DFT results

KAg₃ZrSe₄ in P-43m; DFT-LDA (remark: without LO-TO splitting); highest zone-center phonon frequency 296 cm-1
bixbyite gallium oxide, at 6 GPa; TASK; theoretical smallest direct gap 4.708 eV; vs experiment: Ga2O3 (β, monoclinic, C2/m) at ambient pressure: smallest direct gap 4.76 eV
ordered Hf₀.₂₅Zr₀.₇₅C in Pm-3m; r2SCAN+rVV10 (remark: doubtful: it includes the strain energy of another functional's geometry); formation energy -1.10 eV/atom
Ba₂SrMgO in P4/mmm; vdW-DF; theoretical band gap 0.00 eV
CaMg₂P₂ in P-3m1; DFT-LDA; mean electron effective mass 0.39 m_e
Ta2CoAl3 in R-3m, +1% uniaxial strain along [11-20]; r2SCAN+rVV10; theoretical band gap 0.00 eV
Cs₂ZnSnCl₆ in Fm-3m; PET-MAD-S 1.6 (machine-learned potential); longitudinal speed of sound in a polycrystal 3.688 km/s; transverse speed of sound in a polycrystal 1.967 km/s; elastic Debye temperature 212.0 K
TaIrCu in Imm2; optB86b-vdW (remark: doubtful: it includes the strain energy of another functional's geometry); formation energy -0.35 eV/atom